{"formula": "GaCaAsO", "sg": "P63mc, No. 186", "xc": "r2SCAN+D4", "average volume per atom [Å³/atom]": 18.6}
{"formula": "Mn2C", "sg": "Pnnm, No. 58", "case": "90° spin spiral", "xc": "LDA", "remark": "doubtful", "average volume per atom [Å³/atom]": 8.8}
{"formula": "Mn2BaO8", "sg": "P-3m1, No. 164", "xc": "r2SCAN+D3(BJ)", "CBM effective mass [mₑ]": 1.66}
{"formula": "hydrogen chloride", "sg": "Pnma, No. 62", "case": "P = 3 GPa", "xc": "r2SCAN+D3(BJ)", "hole effective mass mh* harmonically averaged over directions [mₑ]": 1.137}
{"formula": "Bi5GeS4", "sg": "I4/m, No. 87", "xc": "SevenNet-l3i5 (machine-learned potential)", "remark": "without LO-TO splitting", "highest optical phonon frequency at Γ [1/cm]": 168}
{"formula": "CsVCl3", "sg": "P63/mmc", "case": "+0.5% biaxial strain in the (0001) plane", "xc": "vdW-DF2", "remark": "doubtful: the run may have ended in a false, metastable or unconverged electronic or spin state", "computed bandgap [eV]": 0.00}
{"formula": "MnCr2TiO8", "sg": "Cm, No. 8", "xc": "HSE03", "net magnetization [Bohr magnetons per atom]": 0.58}
{"formula": "B4BiAsSb2", "sg": "Amm2, No. 38", "case": "+1.6% biaxial (001) strain at constant perpendicular cell length", "xc": "GGA-PBEsol", "median optical transition energy E_med [eV]": 4.344, "elastic strain energy [meV/atom]": 6.365, "average of the two in-plane principal stresses (tension taken as positive) [GPa]": 3.793}